Calculated properties

Within PBEsol, Cs4IF3 in Pm-3m (remark: doubtful: the cell and its end members may not have kept one structure) is found to have a mixing enthalpy with respect to Fm-3m CsF and Fm-3m CsI of 246.7 meV/atom.